Computed values

According to rev-vdW-DF2, an ordered monolayer of the thiol C12H26S (R-SH → RS* + ½ H2, R = dodecyl) on clean Re(0001) (4.36 molecules per nm², 2 per cell) (remark: not checked against measurements) has a reaction energy per molecule (from the uncoated surface and the gas, negative if favourable) of -3.04 eV, a reaction energy per area (from the uncoated surface and the gas, negative if favourable) of -13.2 eV/nm² and a work function of the uncoated surface of 5.29 eV. According to harmonic transition-state theory on rev-vdW-DF2, the reaction MoH2(EtCp)2* → MoH(EtCp)2* + H* on Mo(110) precovered with 9.1 O per nm² (1.75 nm² cell) (remark: this method missed its lab check on clean surfaces' barriers; may be too fast, as any rise to the separated fragments isn't counted) has a log10 of the reaction probability per collision from the gas (300 °C, if the layer doesn't block it) of 0.0. At the r2SCAN+rVV10 level, tetragonal ZrO2:La,V (P42/nmc, 3.12% La and 3.12% V relative to all cations) (stress-free, one quasi-random Zr30LaVO64 cell) shows an effective coordination number of La of 7.9, a mean bond length of La of 2.405 Å, an effective coordination number of Zr of 6.6, a mean bond length of Zr of 2.150 Å, an effective coordination number of V of 4.0 and a mean bond length of V of 1.738 Å. According to r²SCAN, HfO2:(La,V) in the polar Pca2₁ phase, on 3.12% and 3.12% of cation sites respectively (stress-free, one quasi-random Hf30LaVO64 cell, lowest unconstrained path found for polarization reversal in 32 formula units) (remark: not checked against measurements) has a switching barrier of 39.1 meV per formula unit. At the rev-vdW-DF2 level, the band of the Hf-N stretch of N bonded to two C and Hf (mixed with the skeletal bend at N bonded to two C and Hf; rock of CH3 bonded to N; 2 modes per cell) at the reacting site after the step Ge-O-H* + Hf(NMe2)4 → Ge-O-Hf(NMe2)3* + HNMe2 (earlier: GeCl4 binds at O-H and loses Cl as HCl, then H2O replaces the grafted group's Cl with OH, releasing HCl (three times)) on α-cristobalite SiO2(101) surface with 4.9 single silanol groups per nm² (1.6 nm² cell) (remark: the product may have lower forms) shows a mean length of the stretching bonds of 2.072 Å. According to LC-ωPBE-D3(BJ)/SMD//B3LYP-D4, the cleavage of the Si–O bond by H3PO4 in water for the Si(OSiH3)2(OCH3)-OSiH3 cluster model of SiO2 (3 further explicit waters, etchant at 1 mol/L, associative path) (remark: this method missed its lab check) has a Gibbs energy of the product complex relative to the separated reactants (25 °C) of 25.4 kJ/mol. According to PBEsol on r2SCAN geometries, Sb on Hf's site in HfN in Fm-3m (remark: not checked against measurements) has a solution energy (against bulk Sb and bulk Hf) of 7.19 eV. At the rev-vdW-DF2//r2SCAN+rVV10 level, the reaction Cl(g) → Cl(surface) on initially bare CoSi2(111), ending in a Si-Co-Si trilayer, after adsorbing 16.4 Cl per nm² (1.10 nm² cell) (remark: not checked against measurements; a rebuilt layer, which a real surface needn't reach; r2SCAN+rVV10's magnetism here may be an artefact) shows a mean reaction energy (from zero up to this coverage) of -2.94 eV. At the TASK on r2SCAN geometries level, AlN (P63mc) with C on 2.78% of the Al sites (1.3×10²¹ cm⁻³) (periodic array of neutral dopants, at the undoped r2SCAN lattice, site symmetry m, no spin-orbit coupling) (remark: not checked against measurements) shows a theoretical mean energy of the second-lowest majority-spin impurity band in the gap (above the valence band edge) of 2.99 eV, a theoretical bottom of the second-lowest majority-spin impurity band in the gap (above the valence band edge) of 2.93 eV, a theoretical top of the second-lowest majority-spin impurity band in the gap (above the valence band edge) of 3.05 eV, a filling of the second-lowest majority-spin impurity band in the gap of 100 %, a share on C of the second-lowest majority-spin impurity band in the gap of 51 % and a share on C's neighbors of the second-lowest majority-spin impurity band in the gap of 26 %. At the LAK on r2SCAN geometries level, the 48 Zn atoms in amorphous Ga-Zn-O with Ga:Zn = 1:2 (defect-free, quenched sample 3) (remark: such values missed their lab check; a learned potential made the glass) shows a mean size of the quadrupole coupling C_Q of ⁶⁷Zn (over all) of 21.9 MHz, a mean size of the quadrupole coupling C_Q of ⁶⁷Zn (over the 38 bonded to 4 O) of 22.5 MHz and a mean size of the quadrupole coupling C_Q of ⁶⁷Zn (over the 10 bonded to 5 O) of 19.8 MHz. According to r²SCAN, a Zn atom (bonded to 5 O; 3.79 Å from the defect) at an O vacancy holding one H (charge -1; as H on metal; the missing O was bonded to 2 In, 1 Ga and 1 Zn; nearest metals Ga at 2.1 Å, In at 2.2 Å, Zn at 2.2 Å, In at 2.4 Å and Zn at 3.2 Å) in amorphous In-Ga-Zn oxide (In:Ga:Zn = 1:3:2) (remark: not checked against measurements; a learned potential made the glass; it may ionize in a larger cell; metals trap two of the electrons, and in HSE06 such forms are almost never as stable as charge +1; without the cell's charged background, about 0.2 eV higher per unit of positive charge; with the core hole its sign may differ) has an initial-state Zn 1s binding-energy shift (relative to its element's mean in the defect-free film) of 0.12 eV and an initial-state Zn 1s binding-energy shift (relative to the same atom without the defect) of -0.02 eV. According to HSE06, a zinc substitutional on aluminum neighboring the oxygen vacancy in alpha-Al2O3 (charge +2, spin 1/2, about C1 symmetry, nucleus: O with 4 Al at 1.86 to 1.98 Å, 5.9 Å from the atom with the most spin) has a principal ¹⁷O hyperfine value (smallest in size) of 0.52 MHz, a principal ¹⁷O hyperfine value (middle in size) of 0.58 MHz, a principal ¹⁷O hyperfine value (largest in size) of -13.7 MHz and a core-polarization part of the isotropic ¹⁷O hyperfine coupling of 3.87 MHz. According to harmonic transition-state theory on rev-vdW-DF2, the reaction Ru(cymene)(tmm)* → Ru(cyclo[C(CH(CH3)2)CHCHC(CH2)CHCH])(tmm)* + H* on Ru(0001) (cymene: p-cymene, tmm: trimethylenemethane) (remark: this method missed its lab check on barriers; an adsorbate's ring lies on the surface, and has nearly left its metal) has a log10 of the backward rate constant in s⁻¹ (300 °C, per site at unit coverages) of -18.9. According to r2SCAN with HSE06 band edges, an arsenic substitutional on oxygen in ferroelectric orthorhombic HfO2 (on the 4a site with 3 Hf + 1 O neighbours at a mean 2.21 Å, in the growth that favours it most, with chemical potentials relative to the elements of -0.22 eV for As and -4.64 eV for O) (remark: an unsure finite-size correction; not checked against measurements) has a formation energy with Fermi level at valence band top (charge +7) of -10.59 eV and a formation energy with Fermi level at valence band top (charge +6) of -8.16 eV. At the r²SCAN level, Si2Ti in #63 (C49 structure, axes a < c < b, in tension along [001], other stresses relaxed) (remark: past the first instability in r2SCAN) shows a true tensile stress (at 15% tensile strain) of 26.3 GPa, a true tensile stress (at 17.5% tensile strain) of 27.7 GPa, a true tensile stress (at 20% tensile strain) of 28.8 GPa and a true tensile stress (at 22.5% tensile strain) of 28.5 GPa. According to DD-PBE0 on HSE06 geometries, a manganese substitutional on indium in InP (charge -1, spin 5/2, about Td symmetry, nucleus: In with 4 P at 2.55 to 2.56 Å, 8.35 Å from the atom with the most spin, mean of 12 alike) has a net spin on the atom (in its Voronoi cell) of 0.001 electrons. According to r2SCAN+rVV10//rev-vdW-DF2, NbF5(ads) → NbF4(ads) + F(ads) on NbSi2(10-12) (Si termination, Nb precoverage 16.9 nm⁻²) (1.53 nm² cell) (remark: the same calculation in rev-vdW-DF2 missed its lab check on clean surfaces' barriers; the surface itself rearranges; the layer rearranges into a lower form than its reference; the layer is metastable; only an estimate, as no saddle converged) has an energy of the transition state relative to the gas-phase reactant of -5.52 eV and an energy of the transition state less that on the clean surface, both relative to the gas of -4.53 eV. At the r²SCAN level, a Ga vacancy near the Si3N4 interface on both polar faces of Al0.25Ga0.75N (3.9 Å into the Al0.25Ga0.75N from interface 2, the N face, (000-1), of Al0.25Ga0.75N against Si3N4, at a site bonded to 4 N, Fermi level at the VBM of Al0.25Ga0.75N, against α-Ga) (remark: one site in one model; a nearby site is lower; a lower state of another sort isn't counted; not checked against measurements) shows a formation energy (charge -1) of 8.41 eV. At the r²SCAN level, an O atom (bonded to 4 In; 3.13 Å from the defect) at an O vacancy holding one H (charge +1; as H on metal; the missing O was bonded to 3 In and 1 Ga; nearest metals In at 2.0 Å, In at 2.4 Å, Ga at 2.5 Å, In at 2.6 Å and In at 2.8 Å) in amorphous In-Ga oxide (In:Ga = 3:1) (remark: not checked against measurements; a learned potential made the glass; includes a lasting rearrangement of the glass; without the cell's charged background, about 0.2 eV higher per unit of positive charge; with the core hole its sign may differ) shows an initial-state O 1s binding-energy shift (relative to its element's mean in the defect-free film) of 0.30 eV and an initial-state O 1s binding-energy shift (relative to the same atom without the defect) of -0.05 eV. According to r²SCAN, Mg-doped polar orthorhombic Hf0.5Zr0.5O2 (Pca2₁) with Mg on 6.25% of cation sites and charge-compensating vacancies on 3.12% of O sites (clamped to the polar phase's (111) plane at -2% biaxial strain, in its own lowest orientation, one quasi-random Hf15Zr15Mg2O62 cell) (remark: not checked against measurements) has an energy relative to the polar Pca21 film of 0.0 meV per formula unit. At the TASK on r2SCAN geometries level, molybdenum-doped Zn2SnO4 (P4122) with Mo substituting on 6.25% of Sn sites (7.7×10²⁰ cm⁻³) (periodic array of neutral dopants, at the undoped r2SCAN lattice, no spin-orbit coupling) (remark: not checked against measurements) shows a mean energy of the minority-spin Mo d level in the conduction band (above the valence band edge) of 4.56 eV, a bottom of the minority-spin Mo d level in the conduction band (above the valence band edge) of 4.08 eV, a top of the minority-spin Mo d level in the conduction band (above the valence band edge) of 4.85 eV, a filling of the minority-spin Mo d level in the conduction band of 0.0 % and a share on Mo of the minority-spin Mo d level in the conduction band of 73 %. According to optB86b-vdW, a bilayer of BiTeI (I-Bi-Te from the bottom) on BiTeI (Te-Bi-I from the bottom) sliding from AbC AbC to AbC BcA stacking (sites lettered from the bottom, anions in capitals) (remark: not checked against measurements; sensitive to the choice of valence shells) has an interlayer binding energy (in AbC AbC stacking) of 16.45 meV/Å², a sliding barrier (out of AbC AbC stacking) of 19.49 meV per unit cell, a sliding barrier per area (out of AbC AbC stacking) of 1.194 meV/Å², a sliding barrier (out of AbC BcA stacking) of 16.19 meV per unit cell and a peak interlayer shear stress (out of AbC AbC stacking) of 236 MPa. According to HSE06 ΔSCF on r2SCAN+rVV10 geometries, an N atom (in C5H16NSi, which has no bond to the surface; bonded to H, 2 C and Si; donating an H bond to O) of reacted SiMe3(NMe2) (turned into C5H16NSi (with H from the slab, with no bond to the surface)) on (0001) face of GaN with three quarters of its outermost gallium atoms bound to OH and the remainder to H2O (coverage 0.95 per nm²) (remark: its lab check passed, but had no case like this; the slab has an unscreened polarization field; the surface is metastable, as it has a lower form; the slab's own field lowers the top's lines by roughly 0.2 eV against the substrate's; other products may be lower) has a core-level N 1s binding energy (from the vacuum level of the adsorbate-free surface, calibrated to one measured line) of 406.37 eV and a core-level N 1s binding-energy shift (relative to the substrate's own line) of 4.00 eV. According to optB88-vdW//rev-vdW-DF2, CH2C(N)NC adsorbed on the Al/Ru-terminated RuAl(110) surface (remark: the same calculation in rev-vdW-DF2 missed its lab check) has a formation energy (against CH4(g), NH3(g) and H2(g)) of 4.05 eV.